Relaxed structures from a DFT study of P on Si's site next to Y on Zr's site in ZrSiO4 (I41/amd)

They can include metastable forms and reference structures, such as a clean host or a free molecule. Learned potentials proposed many of the starting structures, and made any amorphous part.

A periodic cell (O120PSi29YZr29, charge +1, net moment 1 μB), relaxed in HSE06:
180
Lattice="-9.9233 3.3078 -8.9489 3.3078 9.9233 8.9489 9.9233 -3.3078 -8.9489" pbc="T T T"
O -0.023 1.214 -15.983
O 1.206 3.3 -14.505
O 1.197 -0.004 -13.843
Zr 3.277 0.007 -13.423
Si -0.003 3.304 -13.424
O -3.31 2.124 -12.962
O 3.321 2.098 -13.008
O 0.017 2.088 -12.351
O 0.021 4.52 -12.352
P -3.307 3.304 -11.976
Si 3.327 3.314 -11.936
O 2.086 0.016 -11.516
O 4.518 0.014 -11.504
O 2.094 6.619 -11.513
O -4.505 3.306 -11.03
O -2.105 3.305 -11.036
O 2.113 3.311 -10.861
O 4.542 3.318 -10.863
Zr 0.062 3.308 -10.451
Si 3.3 0.027 -10.441
Zr -6.667 3.315 -10.448
Si 3.309 6.618 -10.44
O 6.61 -1.213 -10.02
O -0.009 1.216 -10.031
O 6.616 1.216 -10.019
O 0.007 5.401 -10.031
O -3.311 1.103 -9.362
O 3.31 1.237 -9.364
O 3.316 5.404 -9.366
O 3.301 7.832 -9.367
O -3.309 5.499 -9.304
Si -0.007 0.003 -8.952
Y -3.289 3.271 -8.984
Si -0.001 6.611 -8.95
Si 6.613 0.001 -8.949
Zr 3.345 3.321 -8.943
O -1.117 3.318 -8.58
O -5.471 3.35 -8.562
O -7.883 3.309 -8.53
O 1.286 3.303 -8.527
O 5.422 3.307 -8.521
O 1.212 0.011 -7.882
O 5.402 0.005 -7.872
O 7.824 -0.004 -7.872
O -1.216 6.618 -7.872
O 1.214 6.606 -7.875
O 5.401 6.625 -7.882
Zr 3.295 0.027 -7.455
Si -6.657 3.319 -7.469
Si 0.055 3.3 -7.473
Zr 3.314 6.618 -7.459
Zr -3.315 6.739 -7.48
Si 6.631 3.305 -7.44
O -3.328 2.05 -6.986
O 3.34 2.1 -7.028
O 3.339 4.532 -7.03
O 3.282 8.704 -7.035
O -3.28 4.565 -6.839
O 6.608 -2.097 -6.357
O 0.022 2.091 -6.39
O 6.623 2.095 -6.354
O -6.629 4.526 -6.381
O 0.021 4.512 -6.392
O 6.623 4.525 -6.369
O -0.018 8.701 -6.378
Zr 6.613 0 -6.009
Si 3.335 3.317 -5.959
Zr -6.626 6.623 -5.966
Zr 0.017 6.594 -5.978
Zr 6.617 6.632 -5.975
Si 3.287 9.92 -5.965
Si -3.322 3.184 -5.879
O 2.096 0.013 -5.554
O -2.109 6.581 -5.573
O 4.526 6.623 -5.55
O -4.529 6.653 -5.558
O 4.537 0.006 -5.532
O 8.69 -0.005 -5.534
O 2.094 6.609 -5.547
O -4.545 3.264 -4.858
O -2.077 3.293 -4.885
O 2.113 3.314 -4.892
O 4.543 3.306 -4.877
O 8.706 3.294 -4.882
O -2.092 9.948 -4.891
O 2.074 9.925 -4.889
Si 3.305 0.006 -4.474
Zr 0.037 3.295 -4.478
Zr 6.623 3.361 -4.453
Si -3.321 6.606 -4.479
Si 3.312 6.616 -4.476
Zr -0.007 9.866 -4.464
O -0.007 1.213 -4.058
O -0.004 5.38 -4.071
O -6.615 7.836 -4.059
O -0.016 7.799 -4.066
O 6.609 7.845 -4.067
O 6.616 1.176 -4.013
O 6.613 5.416 -4.047
O -3.301 1.219 -3.408
O 3.291 1.219 -3.398
O -3.323 5.387 -3.413
O 3.32 5.401 -3.402
O 9.915 5.4 -3.392
O -3.288 7.825 -3.412
O 3.301 7.831 -3.404
Zr 3.316 3.314 -2.977
Zr 9.93 3.308 -2.98
Si -0.003 6.583 -2.986
Si 6.612 6.643 -2.983
Zr -3.314 9.924 -2.985
Zr 3.3 9.918 -2.982
Zr -3.315 3.307 -2.943
O -1.216 3.301 -2.565
O 1.217 3.299 -2.568
O 5.411 3.323 -2.557
O 7.829 3.323 -2.557
O -5.399 9.923 -2.565
O -1.215 9.88 -2.581
O 1.203 9.878 -2.58
O 1.202 -0.001 -1.911
O -1.219 6.576 -1.917
O 1.217 6.585 -1.923
O 5.396 6.65 -1.913
O 7.83 6.653 -1.914
Si 0 3.291 -1.494
Si 6.619 3.353 -1.472
Zr -3.294 6.621 -1.488
Zr 3.305 6.618 -1.494
Zr 9.914 6.611 -1.489
Si -0.006 9.846 -1.496
O 3.306 2.096 -1.081
O 3.315 4.524 -1.073
O 9.917 4.525 -1.067
O -3.305 8.71 -1.077
O 3.301 8.711 -1.076
O -3.296 11.145 -1.079
O -0.006 2.079 -0.419
O 0.003 4.5 -0.414
O 6.617 4.601 -0.43
O -0.006 8.624 -0.435
O 6.606 8.74 -0.415
Si 3.309 3.308 -0.002
Zr 0.005 6.577 0.006
Zr 13.201 6.609 0.004
Zr 6.609 6.674 -0.008
Si -3.305 9.928 -0.004
O -2.083 6.601 0.429
O 2.094 6.607 0.415
O 4.524 6.626 0.419
O 8.695 6.634 0.427
O 11.119 6.618 0.427
O 2.093 3.301 1.07
O 4.523 3.316 1.077
O -2.096 9.911 1.076
O 2.091 9.913 1.076
Zr 0.005 3.294 1.491
Si 3.307 6.618 1.49
Si 9.907 6.618 1.503
Zr -0.004 9.879 1.479
O -0.001 5.379 1.921
O 6.621 5.447 1.911
O -0.003 7.809 1.914
O 6.611 7.867 1.915
O 3.305 5.402 2.563
O 3.309 7.831 2.565
O -3.323 12.026 2.554
Si -0.002 6.599 2.99
Si 6.613 6.659 2.991
Zr 3.303 9.919 2.979
O -1.222 9.905 3.407
O 1.213 9.908 3.403
O 1.213 6.613 4.061
O 5.399 6.627 4.058
Zr 3.304 6.619 4.473
Si -0.003 9.915 4.475
O 3.305 8.707 4.891
O 6.595 8.711 5.547
Si 3.293 9.92 5.963
O 2.08 9.92 7.039

A periodic cell (O120PSi29YZr29, charge +1, net moment 1 μB), relaxed in HSE06:
180
Lattice="-9.9233 3.3078 -8.9489 3.3078 9.9233 8.9489 9.9233 -3.3078 -8.9489" pbc="T T T"
O -0.024 1.214 -15.981
O 1.201 3.302 -14.506
O 1.202 -0.003 -13.844
Zr 3.292 0.009 -13.425
Si -0.006 3.306 -13.424
O -3.31 2.124 -12.965
O 3.317 2.1 -13.008
O 0.015 2.089 -12.353
O 0.021 4.522 -12.352
P -3.308 3.304 -11.98
Si 3.324 3.316 -11.936
O 2.088 0.014 -11.517
O 4.517 0.007 -11.503
O 2.094 6.619 -11.513
O -4.505 3.303 -11.034
O -2.106 3.305 -11.04
O 2.112 3.31 -10.858
O 4.542 3.324 -10.866
Zr 0.062 3.307 -10.45
Si 3.3 0.024 -10.441
Zr -6.667 3.314 -10.447
Si 3.31 6.617 -10.442
O 6.611 -1.218 -10.014
O -0.007 1.214 -10.035
O 6.615 1.214 -10.014
O 0.004 5.402 -10.03
O -3.308 1.111 -9.362
O 3.312 1.234 -9.365
O 3.318 5.404 -9.367
O 3.304 7.83 -9.368
O -3.316 5.495 -9.312
Si -0.007 0.003 -8.954
Y -3.286 3.277 -8.988
Si -0.004 6.613 -8.95
Si 6.612 -0.002 -8.947
Zr 3.344 3.319 -8.944
O -5.472 3.349 -8.575
O -1.111 3.31 -8.593
O -7.883 3.308 -8.528
O 1.288 3.301 -8.524
O 5.422 3.306 -8.522
O 1.211 0.011 -7.883
O 5.401 0.001 -7.87
O 7.823 -0.004 -7.87
O -1.213 6.63 -7.869
O 1.216 6.603 -7.877
O 5.406 6.623 -7.885
Zr 3.294 0.024 -7.456
Si -6.65 3.32 -7.473
Si 0.051 3.297 -7.476
Zr 3.32 6.617 -7.464
Zr -3.33 6.723 -7.495
Si 6.631 3.306 -7.441
O -3.324 2.109 -6.985
O 3.34 2.098 -7.029
O 3.338 4.531 -7.031
O 3.285 8.703 -7.035
O -3.202 4.631 -6.798
O 6.609 -2.102 -6.356
O 0.016 2.09 -6.39
O 6.621 2.095 -6.355
O -6.623 4.528 -6.385
O 0.018 4.509 -6.395
O 6.624 4.527 -6.372
O -0.022 8.695 -6.377
Zr 6.611 -0.002 -6.01
Si 3.332 3.315 -5.961
Zr -6.634 6.623 -5.969
Zr 0.036 6.583 -5.985
Zr 6.619 6.635 -5.977
Si 3.291 9.92 -5.964
Si -3.297 3.243 -5.871
O 2.095 0.011 -5.556
O -2.135 6.503 -5.575
O 2.096 6.609 -5.55
O 4.528 6.623 -5.553
O -4.55 6.668 -5.554
O 4.535 0.003 -5.534
O 8.687 -0.002 -5.534
O -4.532 3.287 -4.851
O 2.111 3.313 -4.894
O 4.542 3.306 -4.88
O 8.705 3.298 -4.884
O -2.091 9.948 -4.891
O 2.076 9.92 -4.89
O -2.072 3.277 -4.844
Si 3.304 0.004 -4.475
Zr 0.029 3.29 -4.471
Zr 6.622 3.361 -4.457
Si -3.359 6.589 -4.47
Si 3.316 6.616 -4.478
Zr -0.006 9.866 -4.466
O -0.002 1.21 -4.056
O 0.002 5.377 -4.073
O 6.616 5.417 -4.05
O -6.625 7.838 -4.058
O -0.04 7.791 -4.078
O 6.612 7.845 -4.068
O 6.613 1.176 -4.017
O -3.309 1.211 -3.397
O 3.29 1.218 -3.4
O -3.346 5.382 -3.4
O 3.32 5.401 -3.405
O 9.914 5.398 -3.398
O -3.273 7.821 -3.427
O 3.302 7.831 -3.407
Zr 3.312 3.313 -2.981
Zr 9.931 3.308 -2.981
Si -0.008 6.58 -2.988
Si 6.612 6.643 -2.984
Zr -3.313 9.925 -2.988
Zr 3.305 9.919 -2.985
Zr -3.312 3.296 -2.943
O -1.213 3.303 -2.551
O 1.218 3.299 -2.566
O 5.408 3.323 -2.562
O 7.827 3.321 -2.56
O -5.398 9.92 -2.567
O -1.214 9.883 -2.581
O 1.203 9.874 -2.582
O 1.201 -0.004 -1.909
O -1.221 6.571 -1.917
O 1.215 6.594 -1.928
O 5.395 6.65 -1.916
O 7.827 6.649 -1.912
Si 0.004 3.293 -1.488
Si 6.616 3.353 -1.479
Zr -3.295 6.615 -1.483
Zr 3.304 6.619 -1.496
Zr 9.914 6.609 -1.489
Si -0.005 9.849 -1.496
O 3.301 2.097 -1.085
O 3.308 4.526 -1.077
O 9.918 4.524 -1.07
O -3.302 8.707 -1.082
O 3.301 8.709 -1.077
O -3.298 11.141 -1.084
O -0.003 2.081 -0.413
O 0.009 4.504 -0.41
O 6.612 4.596 -0.434
O -0.008 8.632 -0.431
O 6.604 8.737 -0.414
Si 3.301 3.309 -0.007
Zr 0.005 6.584 0.006
Zr 13.203 6.61 0.006
Zr 6.609 6.67 -0.008
Si -3.302 9.925 -0.008
O -2.083 6.602 0.429
O 2.094 6.611 0.412
O 4.525 6.621 0.419
O 8.695 6.63 0.428
O 11.119 6.613 0.429
O 2.089 3.302 1.069
O 4.516 3.32 1.07
O -2.093 9.916 1.072
O 2.09 9.918 1.074
Zr 0.003 3.297 1.493
Si 3.306 6.619 1.488
Si 9.906 6.613 1.503
Zr -0.003 9.901 1.483
O -0.002 5.389 1.92
O 6.631 5.432 1.918
O -0.002 7.823 1.915
O 6.609 7.858 1.913
O 3.3 5.404 2.562
O 3.308 7.833 2.562
O -3.315 12.028 2.552
Si -0.003 6.609 2.988
Si 6.614 6.651 2.99
Zr 3.303 9.921 2.979
O -1.219 9.92 3.402
O 1.211 9.924 3.401
O 1.212 6.618 4.06
O 5.399 6.623 4.057
Zr 3.302 6.618 4.471
Si -0.004 9.92 4.475
O 3.302 8.706 4.891
O 6.593 8.709 5.545
Si 3.293 9.918 5.965
O 2.08 9.919 7.04

A periodic cell (O120PSi29YZr29), relaxed in HSE06:
180
Lattice="-9.9233 3.3078 -8.9489 3.3078 9.9233 8.9489 9.9233 -3.3078 -8.9489" pbc="T T T"
O -0.028 1.218 -15.98
O 1.21 3.304 -14.507
O 1.205 -0.003 -13.845
Zr 3.309 0.008 -13.429
Si 0.001 3.307 -13.426
O -3.308 2.13 -12.96
O 3.313 2.097 -13.009
O 0.018 2.091 -12.354
O 0.02 4.524 -12.355
P -3.308 3.308 -11.966
Si 3.323 3.311 -11.936
O 2.093 0.005 -11.516
O 4.522 0.005 -11.508
O 2.093 6.618 -11.513
O -4.511 3.308 -11.032
O -2.106 3.308 -11.031
O 2.109 3.308 -10.86
O 4.536 3.311 -10.861
Si 3.306 0.01 -10.441
Zr -6.668 3.309 -10.448
Zr 0.051 3.307 -10.448
Si 3.307 6.616 -10.439
O 6.614 -1.217 -10.022
O 0.005 1.211 -10.035
O 6.616 1.217 -10.023
O 0.006 5.404 -10.035
O -3.31 1.123 -9.353
O 3.314 1.223 -9.366
O 3.316 5.401 -9.367
O -3.307 5.492 -9.354
O 3.298 7.83 -9.367
Si -0.003 0.001 -8.953
Si 6.615 0 -8.958
Si 0 6.613 -8.951
Y -3.308 3.308 -8.923
Zr 3.341 3.311 -8.945
O -5.511 3.312 -8.599
O -1.105 3.304 -8.599
O -7.906 3.31 -8.522
O 1.289 3.305 -8.522
O 5.419 3.302 -8.52
O 1.216 0.005 -7.883
O 5.406 0.001 -7.874
O 7.825 -0.001 -7.874
O -1.209 6.62 -7.872
O 1.217 6.606 -7.88
O 5.398 6.625 -7.88
Zr 3.299 0.007 -7.458
Si -6.665 3.314 -7.476
Si 0.049 3.301 -7.476
Zr -3.308 6.611 -7.46
Zr 3.307 6.616 -7.456
Si 6.629 3.305 -7.443
O 3.334 2.09 -7.031
O 3.336 4.525 -7.032
O 3.279 8.706 -7.032
O -3.309 2.051 -6.948
O -3.308 4.564 -6.948
O 6.609 -2.094 -6.355
O 0.015 2.09 -6.392
O 6.621 2.094 -6.355
O -6.632 4.525 -6.393
O 0.013 4.513 -6.395
O 6.618 4.525 -6.373
O -0.004 8.706 -6.373
Zr 6.615 0 -6.008
Si 3.322 3.308 -5.962
Zr -6.61 6.617 -5.97
Zr -0.004 6.597 -5.974
Zr 6.618 6.634 -5.974
Si 3.293 9.923 -5.963
Si -3.308 3.308 -5.939
O 2.097 0.004 -5.558
O 4.538 0 -5.535
O 8.693 0 -5.536
O -4.528 6.64 -5.539
O -2.084 6.637 -5.539
O 2.091 6.609 -5.55
O 4.524 6.623 -5.55
O -4.528 3.31 -4.865
O -2.088 3.306 -4.865
O 2.102 3.311 -4.895
O 4.534 3.301 -4.885
O 8.705 3.3 -4.889
O -2.09 9.931 -4.889
O 2.08 9.93 -4.885
Si 3.306 0.001 -4.477
Zr -0.002 3.3 -4.48
Zr 6.618 3.361 -4.458
Si -3.306 6.621 -4.475
Si 3.307 6.616 -4.478
Zr -0.004 9.87 -4.458
O -0.006 1.211 -4.059
O 0 5.387 -4.066
O 6.609 5.419 -4.053
O -6.617 7.834 -4.056
O 0.006 7.813 -4.053
O 6.615 7.844 -4.066
O 6.615 1.178 -4.011
O -3.31 1.211 -3.401
O 3.289 1.217 -3.405
O -3.307 5.405 -3.401
O 3.315 5.4 -3.405
O 9.916 5.399 -3.394
O -3.301 7.832 -3.395
O 3.3 7.831 -3.405
Zr -3.308 3.308 -2.984
Zr 3.305 3.312 -2.985
Zr 9.928 3.312 -2.983
Si 0.003 6.59 -2.982
Si 6.611 6.641 -2.982
Zr -3.313 9.919 -2.983
Zr 3.31 9.92 -2.985
O -1.215 3.303 -2.559
O 1.214 3.303 -2.567
O 5.406 3.335 -2.574
O 7.826 3.338 -2.575
O -5.402 9.921 -2.564
O -1.212 9.894 -2.575
O 1.209 9.896 -2.574
O 1.198 0 -1.911
O -1.213 6.589 -1.913
O 1.222 6.586 -1.917
O 5.393 6.645 -1.916
O 7.828 6.642 -1.913
Si 0 3.298 -1.492
Si 6.616 3.365 -1.488
Zr -3.295 6.615 -1.492
Zr 3.307 6.616 -1.493
Zr 9.909 6.616 -1.492
Si -0.001 9.866 -1.488
O 3.302 2.097 -1.086
O 3.313 4.523 -1.076
O 9.918 4.526 -1.069
O -3.304 8.705 -1.069
O 3.302 8.708 -1.076
O -3.315 11.135 -1.086
O -0.007 2.085 -0.417
O 0.003 4.508 -0.412
O 6.615 4.593 -0.436
O -0.001 8.638 -0.436
O 6.611 8.723 -0.412
Si 3.31 3.307 -0.004
Zr 0.005 6.596 0.009
Zr 6.609 6.635 0.009
Zr 13.197 6.612 0.004
Si -3.308 9.926 -0.002
O -2.084 6.6 0.431
O 2.094 6.608 0.419
O 4.521 6.623 0.419
O 8.699 6.631 0.431
O 11.119 6.622 0.428
O 2.091 3.302 1.066
O 4.517 3.317 1.076
O -2.1 9.919 1.077
O 2.098 9.914 1.076
Zr 0.008 3.301 1.49
Si 3.307 6.616 1.492
Si 9.909 6.619 1.506
Zr -0.001 9.928 1.489
O 0.001 5.389 1.921
O 6.616 5.407 1.912
O -0.001 7.824 1.912
O 6.614 7.842 1.921
O 3.302 5.401 2.566
O 3.313 7.83 2.566
O -3.321 12.025 2.554
Si -0.001 6.613 2.986
Si 6.616 6.618 2.986
Zr 3.301 9.922 2.979
O -1.225 9.902 3.41
O 1.22 9.899 3.411
O 1.213 6.619 4.06
O 5.401 6.612 4.06
Zr 3.307 6.616 4.474
Si -0.003 9.918 4.474
O 3.308 8.705 4.893
O 6.594 8.707 5.543
Si 3.292 9.92 5.962
O 2.078 9.92 7.037

A periodic cell (O120PSi29YZr29, charge -2), relaxed in HSE06:
180
Lattice="-9.9233 3.3078 -8.9489 3.3078 9.9233 8.9489 9.9233 -3.3078 -8.9489" pbc="T T T"
O -0.001 1.208 -15.996
O 1.226 3.31 -14.51
O 1.23 -0.015 -13.861
Zr 3.295 0.009 -13.404
Si -0.003 3.314 -13.441
O -3.301 2.019 -13.184
O 3.328 2.095 -13
O 0.003 2.057 -12.435
O -0.015 4.577 -12.439
Zr -0.02 0.018 -11.934
Si 3.358 3.31 -11.924
O 2.089 -0.011 -11.517
O 4.516 -0.002 -11.491
O 2.104 6.616 -11.518
O 4.588 3.302 -10.87
O -4.568 3.466 -10.88
O 2.186 3.312 -10.829
O -2.239 3.449 -10.828
Si 3.292 -0.026 -10.427
Zr -6.631 3.318 -10.437
Y -0.008 3.309 -10.441
Si 3.316 6.612 -10.445
O 6.606 -1.218 -10.014
O -0.007 1.121 -10.038
O 6.618 1.207 -10.007
O -0.048 5.498 -10.043
O 3.298 1.191 -9.355
O 3.33 5.403 -9.364
O 3.316 7.833 -9.378
O -3.31 1.232 -9.348
O -3.316 5.405 -9.156
Si 6.611 -0.009 -8.924
Zr 3.299 3.295 -8.949
Si -0.005 6.666 -8.944
Zr -3.293 3.286 -8.82
O -7.831 3.32 -8.528
O -5.403 3.289 -8.516
O 5.405 3.285 -8.524
O -1.257 3.284 -8.413
O 1.256 3.32 -8.436
O 1.211 -0.022 -7.864
O 5.382 -0.012 -7.88
O 7.845 -0.011 -7.889
O 1.225 6.619 -7.884
O 5.404 6.632 -7.879
O -1.2 6.649 -7.847
Zr 3.32 -0.021 -7.457
Si -6.62 3.313 -7.451
Zr 3.301 6.611 -7.466
Si 0.011 3.31 -7.416
Si 6.614 3.274 -7.443
Zr -3.306 6.622 -7.444
O 3.317 8.706 -7.056
O -3.332 2.069 -6.979
O 3.311 2.083 -7.034
O 3.33 4.528 -7.036
O -3.336 4.504 -6.949
O 6.598 -2.113 -6.509
O -6.609 4.525 -6.378
O 6.609 4.533 -6.409
O 0.001 8.685 -6.418
O 0.01 2.087 -6.347
O 6.618 2.094 -6.341
O -0.006 4.526 -6.341
Zr 0.009 -0.001 -5.965
Si 3.306 3.306 -5.974
Zr -6.62 6.618 -5.963
Zr 6.612 6.636 -5.981
Si 3.313 9.916 -5.972
Zr 6.614 -0.115 -5.86
Si -3.317 3.285 -5.902
Zr -0.004 6.635 -5.945
O 4.499 0.008 -5.551
O 8.725 0.02 -5.584
O 2.096 6.62 -5.559
O 4.522 6.629 -5.552
O 2.083 -0.009 -5.535
O -4.527 6.625 -5.523
O -2.093 6.61 -5.531
O 2.094 3.315 -4.896
O 4.522 3.319 -4.905
O 8.703 3.35 -4.922
O -2.113 9.914 -4.901
O 2.101 9.894 -4.911
O -4.534 3.285 -4.842
O -2.094 3.281 -4.849
Si 3.305 0.005 -4.467
Zr 0.004 3.313 -4.456
Zr 6.616 3.388 -4.514
Si -3.305 6.613 -4.461
Si 3.304 6.632 -4.481
Zr 0.002 10.042 -4.509
O 6.604 5.445 -4.112
O -6.594 7.832 -4.052
O -0.002 7.822 -4.062
O 6.61 7.847 -4.055
O 0.005 1.215 -4.048
O 6.587 1.222 -4.046
O 0.002 5.39 -4.027
O -3.313 1.219 -3.406
O 3.292 1.23 -3.404
O -3.293 5.393 -3.391
O 3.28 5.413 -3.414
O 9.942 5.41 -3.407
O -3.294 7.83 -3.39
O 3.312 7.838 -3.404
Si 0.003 -0.001 -2.984
Zr 3.316 3.331 -2.992
Zr 9.905 3.313 -2.978
Si 0.001 6.629 -2.983
Si 6.606 6.621 -2.997
Zr -3.29 9.925 -2.993
Zr -3.314 3.307 -2.947
O 1.214 3.305 -2.559
O 5.349 3.482 -2.587
O 7.843 3.453 -2.602
O -5.388 9.923 -2.565
O 1.218 9.929 -2.557
P 6.551 1.016 -2.5
O -1.218 3.303 -2.545
O -1.232 9.95 -2.549
O 1.215 0.004 -1.906
O -1.208 6.621 -1.897
O 1.212 6.624 -1.901
O 5.392 6.591 -1.928
O 7.824 6.604 -1.938
Si 6.597 3.112 -1.548
Si 0.003 3.31 -1.483
Zr -3.293 6.611 -1.473
Zr 3.301 6.605 -1.498
Zr 9.919 6.617 -1.513
Si -0.002 9.957 -1.501
O 3.33 2.102 -1.066
O 3.268 4.529 -1.065
O 9.951 4.582 -1.059
O -3.303 8.711 -1.065
O -3.304 11.15 -1.07
O 3.311 8.639 -1.046
O 6.609 4.432 -0.455
O 0.007 2.09 -0.419
O 0.005 4.529 -0.417
O -0.005 8.729 -0.425
O 6.596 8.668 -0.427
Si 3.301 3.316 0.008
Zr 6.609 6.523 -0.036
Zr 0.005 6.624 -0.004
Zr 13.222 6.617 -0.001
Si -3.304 9.931 -0.003
Si 3.309 9.871 0.003
O -2.088 6.602 0.433
O 2.087 6.612 0.428
O 4.522 6.576 0.416
O 8.695 6.564 0.373
O 11.142 6.591 0.385
O 2.08 3.298 1.07
O 4.5 3.331 1.098
O -2.091 9.933 1.072
O 2.093 9.902 1.081
Si 9.913 6.564 1.44
Zr -0.017 3.313 1.496
Si 3.309 6.607 1.491
Zr 0.005 9.911 1.488
O 0.013 5.412 1.904
O 6.608 5.398 1.895
O 0.006 7.837 1.896
O 6.61 7.819 1.897
O 3.296 5.4 2.571
O 3.318 7.826 2.56
O -3.308 12.021 2.568
Si 0.008 6.624 2.977
Si 6.605 6.615 2.972
O -1.216 9.916 3.4
O 1.219 9.923 3.401
O 1.225 6.644 4.042
O 5.39 6.61 4.047
Zr 3.304 6.612 4.477
Si 0.002 9.926 4.47
O 3.314 8.707 4.894
O 6.602 8.718 5.561
O 2.097 9.931 7.032

A periodic cell (O120PSi29YZr29, charge +1, net moment 1 μB), relaxed in DD-r2SCAN (25.7% exact exchange):
180
Lattice="-9.8774 3.2925 -8.9279 3.2925 9.8774 8.9279 9.8774 -3.2925 -8.9279" pbc="T T T"
O -0.025 1.207 -15.939
O 1.203 3.282 -14.464
O 1.192 -0.006 -13.816
Zr 3.259 0.006 -13.394
Si -0.003 3.286 -13.392
O 3.304 2.086 -12.974
O -3.295 2.112 -12.926
O 0.015 2.076 -12.326
O 0.018 4.498 -12.327
P -3.293 3.288 -11.949
Si 3.31 3.296 -11.908
O 2.076 0.017 -11.485
O 4.5 0.015 -11.48
O 2.082 6.585 -11.481
O -4.488 3.29 -11.012
O -2.097 3.288 -11.012
O 2.098 3.297 -10.842
O 4.519 3.297 -10.841
Si 3.288 0.029 -10.421
Zr -6.638 3.297 -10.424
Zr 0.054 3.293 -10.424
Si 3.292 6.585 -10.416
O 6.58 -1.209 -9.992
O -0.015 1.214 -9.998
O 6.586 1.21 -9.992
O 0.006 5.373 -10.003
O 3.296 1.234 -9.351
O 3.283 7.795 -9.35
O 3.299 5.376 -9.35
O -3.289 5.474 -9.284
Y -3.292 3.249 -8.968
Si -0.007 0.002 -8.93
Si 6.583 0.001 -8.929
Zr 3.327 3.306 -8.923
Si -0.001 6.578 -8.928
O -7.854 3.292 -8.504
O -5.453 3.327 -8.539
O -1.13 3.317 -8.54
O 1.27 3.287 -8.503
O 5.394 3.29 -8.496
O 1.209 0.011 -7.87
O 5.376 0.006 -7.86
O 7.79 -0.004 -7.86
O -1.213 6.582 -7.859
O 1.208 6.573 -7.861
O 5.374 6.593 -7.869
Si -6.632 3.3 -7.452
Si 0.048 3.286 -7.452
Zr -3.292 6.726 -7.462
Zr 3.28 0.03 -7.44
Si 6.599 3.289 -7.424
Zr 3.296 6.586 -7.44
O -3.294 2.021 -6.97
O 3.322 2.091 -7.008
O 3.321 4.511 -7.009
O 3.264 8.662 -7.012
O -3.291 4.525 -6.831
O 0.021 2.078 -6.38
O -6.598 4.504 -6.374
O 0.011 4.492 -6.377
O 6.592 4.503 -6.36
O -0.015 8.662 -6.368
O 6.577 -2.085 -6.348
O 6.592 2.083 -6.344
Zr 6.583 0 -5.996
Zr -6.592 6.59 -5.952
Zr 0.011 6.566 -5.958
Zr 6.586 6.598 -5.962
Si 3.27 9.873 -5.95
Si -3.293 3.129 -5.856
Si 3.318 3.301 -5.945
O -2.086 6.589 -5.551
O 2.086 0.013 -5.537
O 4.518 0.008 -5.513
O 8.649 -0.008 -5.515
O -4.496 6.595 -5.549
O 2.083 6.576 -5.528
O 4.506 6.591 -5.531
O -4.524 3.258 -4.87
O -2.061 3.256 -4.87
O 2.101 3.299 -4.885
O 4.522 3.289 -4.871
O 8.664 3.275 -4.875
O -2.081 9.903 -4.886
O 2.063 9.881 -4.881
Si 3.29 0.006 -4.464
Zr 0.034 3.278 -4.464
Si -3.291 6.578 -4.472
Si 3.297 6.584 -4.465
Zr -0.007 9.821 -4.454
Zr 6.592 3.342 -4.442
O -0.006 5.354 -4.054
O 6.581 7.81 -4.053
O -0.004 1.206 -4.043
O 6.587 1.171 -3.998
O 6.582 5.389 -4.033
O -6.578 7.797 -4.047
O -0.005 7.768 -4.046
O -3.294 1.212 -3.407
O 3.274 1.214 -3.395
O -3.293 5.36 -3.414
O 3.306 5.374 -3.398
O 9.867 5.37 -3.387
O -3.285 7.789 -3.407
O 3.285 7.796 -3.401
Zr 3.301 3.297 -2.969
Zr 9.883 3.29 -2.972
Si -0.001 6.553 -2.977
Si 6.581 6.612 -2.977
Zr -3.3 9.875 -2.978
Zr 3.283 9.872 -2.974
Zr -3.292 3.292 -2.937
O 1.215 3.283 -2.555
O -1.212 9.83 -2.571
O 1.199 9.833 -2.569
O -5.375 9.876 -2.553
O -1.209 3.284 -2.549
O 5.386 3.304 -2.545
O 7.794 3.306 -2.546
O 1.195 -0.004 -1.911
O -1.213 6.548 -1.916
O 1.214 6.549 -1.92
O 5.37 6.621 -1.915
O 7.793 6.622 -1.914
Si 0.003 3.274 -1.489
Si 6.59 3.335 -1.467
Zr -3.28 6.59 -1.487
Zr 3.289 6.586 -1.49
Zr 9.866 6.579 -1.486
Si -0.007 9.796 -1.494
O 3.291 2.083 -1.073
O 3.303 4.503 -1.063
O 9.87 4.503 -1.057
O -3.29 8.667 -1.069
O 3.287 8.67 -1.07
O -3.283 11.091 -1.073
O -0.003 2.066 -0.422
O 0.006 4.477 -0.416
O 6.588 4.582 -0.435
O -0.004 8.579 -0.44
O 6.58 8.701 -0.423
O -0.006 10.972 -0.42
Si 3.297 3.29 -0.001
Zr 0.005 6.542 0.006
Zr 6.577 6.649 -0.011
Zr 13.137 6.576 0.004
Si -3.291 9.88 -0.004
O -2.074 6.568 0.433
O 2.084 6.574 0.421
O 4.505 6.598 0.422
O 8.652 6.603 0.432
O 11.066 6.589 0.43
O 2.087 3.284 1.064
O 4.508 3.297 1.069
O -2.086 9.863 1.068
O 2.082 9.86 1.07
Zr 0.007 3.275 1.488
Si 3.293 6.585 1.487
Si 9.86 6.588 1.5
Zr -0.002 9.825 1.473
O -0.001 5.348 1.923
O 6.584 5.431 1.908
O -0.003 7.767 1.915
O 6.582 7.837 1.915
O -3.311 11.967 2.543
O 3.296 5.373 2.551
O 3.294 7.793 2.555
Si -0.002 6.563 2.984
Si 6.582 6.636 2.984
Zr 3.288 9.872 2.973
O -1.217 9.857 3.403
O 1.21 9.853 3.404
O 1.209 6.577 4.047
O 5.373 6.598 4.043
Zr 3.289 6.587 4.463
Si -0.004 9.864 4.465
O 3.29 8.663 4.886
O 6.564 8.669 5.528
Si 3.277 9.872 5.949
O 2.067 9.874 7.016
